Crystal; System; Method; Remark; Result
C-for-Te substitution in a freestanding 2H-phase WTe2 monolayer; -; HSE06; such sites, shapes and spins missed their lab check; "μ_spin, net, at charge -2 0.0 μ_B; nearest-neighbour C–W distance in charge state -2 2.00 Å; C Bader charge, charge state -2 -1.25 e"
interstitial C near the interface of SiO2 on the polar faces of 4H-SiC; 3.3 Å into the amorphous SiO2 from interface 1, the Si face, (0001), of 4H-SiC against SiO2, bonded to 1 O + 1 Si at charge +2, bonded to 1 O + 2 Si at charge -2; HSE06; one site in one model; "net magnetic moment (spin only) in charge state 0 0.00 μ_B; shortest bond length of the C atom, to O, charge state 0 1.212 Å; IAO charge of the C atom, charge state 0 -0.18 e"
Si-for-Mo substitution in a freestanding 2H-phase MoTe2 monolayer; -; HSE06; "the spin is unsure; may be a broken-symmetry spin state; such sites, shapes and spins missed their lab check"; μ_spin, net, at charge 0 2 μ_B
threefold-coordinated Ga atom with one dangling bond and three N neighbours, near the interface between SiO2 and the polar faces of Al0.25Ga0.75N; 0.6 Å into the Al0.25Ga0.75N from interface 1, the metal face, (0001), of Al0.25Ga0.75N against SiO2; HSE06; one site in one model; "net magnetic moment (spin only) in charge state +1 0.00 μ_B; shortest bond length of the Ga atom, to N, charge state +1 1.867 Å; IAO charge of the Ga atom, charge state +1 0.97 e"
single Cl-for-S substitution in a freestanding 2H-MoS2 monolayer strained in plane to εxx = εyy = +4%; -; HSE06; such sites, shapes and spins missed their lab check; "μ_spin, net, at charge +1 0.0 μ_B; nearest-neighbour Cl–Mo distance in charge state +1 2.49 Å; Cl Bader charge, charge state +1 -0.52 e; μ_spin, net, at charge 0 1 μ_B; nearest-neighbour Cl–Mo distance in charge state 0 2.50 Å; Cl Bader charge, charge state 0 -0.54 e"
an O vacancy with added N near the interface of monoclinic HfO2(001) on amorphous SiO2; 0.2 Å into the monoclinic HfO2 from interface 1; HSE06; one site in one model; "net magnetic moment (spin only) in charge state +3 0.00 μ_B; shortest bond length of the N atom, to O, charge state +3 1.194 Å; IAO charge of the N atom, charge state +3 -0.16 e"
V_O + NH complex near the a-HfO2/a-In2O3 interface; 1.3 Å into the amorphous In2O3 from interface 1; HSE06; "one site in one model; its depth differs with its charge"; net magnetic moment (spin only) in charge state +2 0.00 μ_B
O vacancy near the SiO2/Si(001) interface (model 2); 0.2 Å into the amorphous SiO2 from interface 1, at a site bonded to 2 Si; HSE06; one site in one model; "net magnetic moment (spin only) in charge state 0 0.00 μ_B; shortest Si–Si internuclear distance across the vacancy with defect charge q = 0 2.56 Å"